Simulation summary

[ωB97X-D3(BJ)] gas-phase formation of MoClF5 and Al(CH3)2F from MoF6 and Al(CH3)2Cl via ligand exchange: first reactant's reacting Mo–F bond length = 1.82 angstrom, BO_Mayer(Mo–F) of the reacting bond in reactant 1 = 0.97, net charge on the Mo atom in reactant 1 by Hirshfeld partitioning = 1.15 e, bond distance d(Al–Cl) (reactant 2, reacting bond) = 2.11 angstrom, Mayer bond order (MBO) of the reactive Al–Cl bond in the second reactant = 1.14, q(Al) (Hirshfeld, second reactant) = 0.58 e
[ωB97X-D3(BJ)] transition state of the gas-phase reaction MoOF4 + Si(OOH)(OSiH3)3 → MoO(OOSi(OSiH3)3)F3 + HF, singlet path; second reactant: a molecular model of a hydroperoxide; surface modeled: silica (remark: another of the model's groups binds in the highest saddle, which may lie too low): Mo-F distance (breaking bond) = 2.20 angstrom, Mayer bond order for the Mo-F bond being cleaved = 0.39, H-O distance (breaking bond) = 1.18 angstrom, Mayer bond order for the H-O bond being cleaved = 0.52, incipient Mo–O bond distance = 2.19 angstrom, Mayer bond order (MBO) of the Mo–O bond being formed = 0.48
[ωB97X-D3(BJ)] product complex of the gas-phase protolysis MoF6 + (CH3)2NNH2 → Mo(CH3N(CH3)NH)F5 + HF, spin singlet: length of the Mo–F bond that is cleaved in the reaction = 3.67 angstrom, Mayer bond order of the Mo–F bond broken in the reaction = 0.00, length of the H–N bond that is cleaved in the reaction = 2.63 angstrom, Mayer bond order of the H–N bond broken in the reaction = 0.00, Mo–N distance (bond formed in the reaction) = 1.98 angstrom, Mayer bond index of the Mo-N bond that the reaction creates = 1.64
[ωB97X-D3(BJ)] gaseous MoF2Cl4⁻, doublet, anion of: tetrachlorodifluoromolybdenum: central atom–ligand distance d(Mo–F) = 1.831 angstrom, central atom–ligand distance d(Mo–Cl) = 2.337 angstrom, minimum Cl-Mo-Cl angle = 90 degrees, maximum bond angle θ(Cl-Mo-Cl) = 180 degrees, Cl–Mo–F angle = 90 degrees, angle F-Mo-F = 180 degrees
[PBE0-D3(BJ)] gaseous MoF6: Mo-F internuclear separation (center-ligand) = 1.817 angstrom, IAO atomic charge at the Mo center = 2.35 e, atoms-in-molecules (AIM) charge of the central Mo atom = 3.31 e
[ωB97X-D3(BJ)] gas-phase formation of MoClF5 and SiH2ClF from MoF6 and SiH2Cl2 via ligand exchange: first reactant's reacting Mo–F bond length = 1.82 angstrom, BO_Mayer(Mo–F) of the reacting bond in reactant 1 = 0.97, net charge on the Mo atom in reactant 1 by Hirshfeld partitioning = 1.15 e, bond distance d(Si–Cl) (reactant 2, reacting bond) = 2.04 angstrom, Mayer bond order (MBO) of the reactive Si–Cl bond in the second reactant = 1.18, q(Si) (Hirshfeld, second reactant) = 0.35 e
[ωB97X-D3(BJ)] intermediate species in the vapor-phase ligand exchange of MoF6 with Al(CH3)2Cl producing MoClF5 and Al(CH3)2F, singlet state, old and new bonds both present: length of the Mo–F bond that is cleaved in the reaction = 2.10 angstrom, Mayer bond order of the Mo–F bond broken in the reaction = 0.43, length of the Al–Cl bond that is cleaved in the reaction = 2.31 angstrom, Mayer bond order of the Al–Cl bond broken in the reaction = 0.54, Mo–Cl distance (bond formed in the reaction) = 2.55 angstrom, Mayer bond index of the Mo-Cl bond that the reaction creates = 0.77
[ωB97X-D3(BJ)] MoF5 + HF abstraction channel of the gas-phase H + MoF6 reaction: first reactant's reacting Mo–F bond length = 1.82 angstrom, BO_Mayer(Mo–F) of the reacting bond in reactant 1 = 0.97, net charge on the Mo atom in reactant 1 by Hirshfeld partitioning = 1.15 e
[ωB97X-D3(BJ)] transition state for gas-phase ligand exchange between MoF6 and BCl3 to give MoClF5 and BCl2F, singlet channel, step 2 out of 2: length of the Mo–F bond that is cleaved in the reaction = 2.33 angstrom, Mayer bond order of the Mo–F bond broken in the reaction = 0.27, length of the B–Cl bond that is cleaved in the reaction = 2.15 angstrom, Mayer bond order of the B–Cl bond broken in the reaction = 0.54, Mo–Cl distance (bond formed in the reaction) = 2.45 angstrom, Mayer bond index of the Mo-Cl bond that the reaction creates = 0.85
[ωB97X-D3(BJ)] the transition state of the gas-phase reaction MoOF4 + Si(NH2)(OSiH3)3 → MoO(NH2)F3 + SiF(OSiH3)3, singlet path; second reactant: a molecular model of an amino group on oxide; surface modeled: silicon oxynitride: Mo-F distance (breaking bond) = 2.19 angstrom, Mayer bond order for the Mo-F bond being cleaved = 0.31, Si-N distance (breaking bond) = 1.93 angstrom, Mayer bond order for the Si-N bond being cleaved = 0.76, incipient Mo–N bond distance = 2.10 angstrom, Mayer bond order (MBO) of the Mo–N bond being formed = 0.76
[ωB97X-D3(BJ)] prereactive complex in the gas-phase abstraction reaction of H atoms with MoF6 forming MoF5 and HF, doublet state: length of the Mo–F bond that is cleaved in the reaction = 1.82 angstrom, Mayer bond order of the Mo–F bond broken in the reaction = 0.97, H–F distance (bond formed in the reaction) = 3.51 angstrom, Mayer bond index of the H-F bond that the reaction creates = 0.00
[ωB97X-D3(BJ)] the gas-phase ligand exchange MoOF4 + AlH(CH3)2 → MoH(O)F3 + Al(CH3)2F: first reactant's reacting Mo–F bond length = 1.84 angstrom, BO_Mayer(Mo–F) of the reacting bond in reactant 1 = 0.90, net charge on the Mo atom in reactant 1 by Hirshfeld partitioning = 1.13 e, bond distance d(Al–H) (reactant 2, reacting bond) = 1.59 angstrom, Mayer bond order (MBO) of the reactive Al–H bond in the second reactant = 0.94, q(Al) (Hirshfeld, second reactant) = 0.55 e